Compound & Symmetry & System & Functional & Remark & Result \\
\hline
NbCoAl (001) surface & Pnma, no. 62 & 10.9 Å thick film & r²SCAN & - & mean distance to the nearest neighbour 2.368 Å; distance between the film's outermost nuclei 9.364 Å; shortest distance between two atoms 2.248 Å \\
MgScNi & - & thin (001)-oriented layer, ≈8-Å-thick layer with the outermost Mg substituted by Cd, indices in the ordered crystal's lattice basis & PBEsol+DMFT & - & largest lasting moment of a d shell in the paramagnet 0.035 μB; largest instantaneous moment of a d shell 0.996 μB; mass enhancement of the quasiparticles 1.054 \\
ordered Sr$_{0.5}$Ca$_{0.5}$O & I4$_1$/amd, no. 141 & - & MACE-MPA-0 (machine-learned potential) & - & elastic constant C44 64.02 GPa; Poisson's ratio (Hill average) 0.221; longitudinal speed of sound in a polycrystal 6.513 km/s; transverse speed of sound in a polycrystal 3.900 km/s; elastic Debye temperature 511.3 K \\
ordered AlP$_{0.4}$Sb$_{0.6}$ & Imm2, no. 44 & - & r2SCAN+SOC & - & electron effective mass 0.36 m_e \\
Ru$_2$NiB$_2$ & P4/mbm, no. 127 & - & SCAN+rVV10 & - & density of states within about 0.4 eV of the Fermi level 0.613 states/eV per atom \\
LuPo (110) surface & Fm-3m, no. 225 & 8.7 Å thick film & HSE & - & density of states within about 0.2 eV of the Fermi level 0.900 states/eV per atom \\
La$_3$InGe (110) surface & Fmmm, no. 69 & 5.8 Å thick film & r²SCAN & - & surface energy 1.04 J/m2 \\
HfTi$_3$Cr$_3$N$_7$ & I4mm, no. 107 & O atom occupying a N lattice site (site 6 of 7), 14.3% O doping & MGGAC & not the ground state & density of states within about 0.4 eV of the Fermi level 0.360 states/eV per atom; spin polarisation near the Fermi level 10.48 %; net spin moment of the cell 8.579 μB; largest spin moment on one atom 3.335 μB \\
Mo$_3$Ir & Pm-3n, no. 223 & Sr atom occupying an Ir lattice site, substitution level 1/8 & vdW-DF2 & - & density of states within about 0.4 eV of the Fermi level 1.117 states/eV per atom \\
Au$_3$Ag$_2$Zn$_2$ (001) surface & C2/m, no. 12 & 12.6 Å thick film & r2SCAN+D3(BJ)-ATM+SOC & - & work function 4.83 eV \\
Gd$_3$AlO$_6$ & Cmc2$_1$, no. 36 & neutral Cu interstitial defect, 40-atom supercell & HSE & - & calculated widest gap near the Fermi level 3.035 eV; calculated gap between filled and empty levels 0.993 eV; largest spin moment on one atom 6.924 μB \\
RbNaTeBr$_6$ (11-20) surface & P312, no. 149 & 14.7 Å thick film & rMS-RPBEl & - & calculated band gap 1.50 eV \\
hexagonal GdPdAl (10-10) surface & - & 12.4 Å thick film & GGA-PBEsol & - & density of states within about 0.2 eV of the Fermi level 0.933 states/eV per atom; spin polarisation near the Fermi level -11.36 %; largest spin moment on one atom 7.000 μB \\
Y$_3$Pt$_2$AgIn$_3$ & P31m, no. 157 & neutral In vacancy, 27-atom supercell & r2SCAN+SOC & - & density of states within about 0.4 eV of the Fermi level 0.497 states/eV per atom \\
Sc$_4$Pt$_2$AgCu & R-3m, no. 166 & neutral antisite Sc on the Pt sublattice, 32-atom supercell, referenced to the pure elements & MACE-MPA-0 (machine-learned potential) & - & formation energy 3.23 eV \\
ordered Cd$_{0.5}$Hg$_{0.25}$Zn$_{0.25}$Se & Amm2, no. 38 & - & rev-vdW-DF2 & - & calculated gap between filled and empty levels 0.030 eV \\
LuAuAl & P31m, no. 157 & Hf atom occupying a Lu lattice site, substitution level 1/9 & LDA & doubtful: it includes the strain energy of another functional's geometry & substitution energy 0.65 eV \\
Mg2Y2Cu & C2/c & neutral Mg vacancy, 30-atom cell & LDA & - & density of states within about 0.4 eV of the Fermi level 0.887 states/eV per atom \\
Bi$_2$PoSe$_2$ & R3m, no. 160 & two-dimensional crystal, 2 ML & TASK & - & calculated smallest direct gap 0.642 eV \\
Co$_2$PtNi$_2$Al$_5$ & P4mm, no. 99 & neutral antisite Pt on the Co sublattice (site 2 of 2), 40-atom supercell & r²SCAN & - & density of states within about 0.4 eV of the Fermi level 0.374 states/eV per atom; spin polarisation near the Fermi level 13.67 %; largest spin moment on one atom 0.902 μB \\
Sc$_3$BiS$_6$ (010) surface & P2$_1$/m, no. 11 & 7.5 Å thick film & r²SCAN & - & electron affinity 4.12 eV \\
Mg$_8$PdAu$_2$ (001) surface & Immm, no. 71 & 12.5 Å thick film & GGA-PBEsol & - & work function 3.93 eV \\
Sn3SiGe4 & Cm & neutral Ge vacancy (site 1 of 8), 48-atom cell & r²SCAN & doubtful: a label or description may not fit the structure that was computed & mean outward shift of the defect site's first shell of neighbours -0.605 Å \\
Ni$_5$SiSe$_2$ & - & neutral antisite Ni on the Se sublattice in a sheet, 32-atom supercell & GGA-PBEsol & doubtful & work function 4.41 eV \\